## tetragonal InNi14Ta in P4/mmm
r2SCAN meta-GGA results
net μ_spin (SOC): 6.65 μB per formula unit

## Tl6In3Br14 in P3
r2SCAN+rVV10 results
avg. Bader vol. (Tl): 31.4 Å^3
avg. Bader vol. (In): 19.2 Å^3
avg. Bader vol. (Br): 38.0 Å^3